- chalcopyrite-type SnZnSb2: r2SCAN meta-GGA (remark: doubtful: it includes the strain energy of another functional's geometry) energy of formation -0.11 eV per atom
- HfSiO4 (space group P2_1/m): GGA-PBE (remark: doubtful: it includes the strain energy of another functional's geometry) energy of formation -2.88 eV per atom [lab value: HfSiO4 (hafnon (zircon structure), I41/amd): formation enthalpy = -2050.6 kJ/mol (298 K, drop solution calorimetry)]
- MoNbSSe3 (space group P3m1): r2SCAN+D3(BJ) energy of formation -0.92 eV per atom
- Nb2Cr2CN (space group P4mm): r2SCAN meta-GGA energy of formation -0.56 eV per atom
- ZrHf2S5Se (space group Cm): PBE+D3(BJ) energy of formation -1.63 eV per atom
- Bi2Sb2Se3Te3 (space group Pm): PET-MAD-S 1.6+D3(BJ) (machine-learned potential) energy of formation -0.28 eV per atom
- Ti2ZrSi3O12 (space group P1): MACE-MPA-0 (machine-learned potential) energy of formation -3.06 eV per atom
- In3Sb3SeTe4S4 (space group Cm): MS2 (remark: doubtful: it includes the strain energy of another functional's geometry) energy of formation -0.29 eV per atom
- Sb4S3Te3 (space group Cm): vdW-DF-C09 (remark: doubtful: it includes the strain energy of another functional's geometry) energy of formation -0.28 eV per atom
- Ru5Co4Rh3 (space group C2): GGA-PBE (remark: doubtful: it includes the strain energy of another functional's geometry) energy of formation 0.10 eV per atom
- Ni4MoTi (space group C2/m): PET-OMat-S (machine-learned potential) energy of formation -0.25 eV per atom
- Ni3Ge2 (space group P-6m2): DFT-LDA (remark: doubtful: it includes the strain energy of another functional's geometry) energy of formation -0.34 eV per atom
- PbS (space group P6_3mc): r2SCAN meta-GGA energy of formation -0.62 eV per atom [lab value: PbS (Fm-3m): formation enthalpy = -100.4 kJ/mol (298 K)]
- InScN2 (space group P4/mmm): LAK (remark: doubtful: it includes the strain energy of another functional's geometry) energy of formation -0.96 eV per atom
- MnCo2 (space group P-3m1): r2SCAN meta-GGA (remark: doubtful: it includes the strain energy of another functional's geometry) energy of formation 0.45 eV per atom
- InSc3Y2N6 (space group Pm): GGA-PBE energy of formation -1.36 eV per atom
- SnGeSb2Te5 (space group Cm): SevenNet-l3i5 (machine-learned potential) energy of formation -0.12 eV per atom
- CdHgSeTe (space group R3m): SCAN (remark: doubtful: it includes the strain energy of another functional's geometry) energy of formation -0.38 eV per atom
- BAs (space group P6_3/mmc): r2SCAN meta-GGA (remark: doubtful: it includes the strain energy of another functional's geometry) energy of formation 0.30 eV per atom
- Al4Ga2As2PSb3 (space group Pm): GGA-PBEsol energy of formation -0.22 eV per atom
- Sn3S4Te2 (space group P3m1): MACE-MPA-0 (machine-learned potential) (remark: doubtful: it includes the strain energy of another functional's geometry) energy of formation -0.24 eV per atom
- GaZrHf (space group Ima2): GGA-PBE (remark: doubtful: it includes the strain energy of another functional's geometry) energy of formation -0.42 eV per atom
- Ga4In2N3As3 (space group Cm): GGA-PBEsol energy of formation -0.04 eV per atom
- Sn2KRbO3 (space group R-3m): GGA-PBEsol energy of formation -1.49 eV per atom
- ZnCd2MgS2O2 (space group Amm2): r2SCAN+rVV10 energy of formation -1.38 eV per atom
- Al3Ga2P3As2 (space group Imm2): DFT-LDA (remark: doubtful: it includes the strain energy of another functional's geometry) energy of formation -0.48 eV per atom
- Cr2NCl (space group P3m1): GGA-PBE (remark: doubtful: it includes the strain energy of another functional's geometry) energy of formation -0.27 eV per atom
- beta-GaLiO2: SevenNet-0 (machine-learned potential) energy of formation -2.06 eV per atom
- In2SeS (space group P-3m1): PBEsol+D3(BJ) (remark: doubtful: it includes the strain energy of another functional's geometry) energy of formation -0.49 eV per atom
- AlTlPAs (space group P3m1): PET-OMat-S+D3(BJ) (machine-learned potential) energy of formation -0.07 eV per atom
- TiSiO4 (space group Cmmm): SCAN (remark: doubtful: it includes the strain energy of another functional's geometry) energy of formation -3.12 eV per atom
- SnMg2GeO4 (space group Pm): PBE+D3(BJ) energy of formation -1.69 eV per atom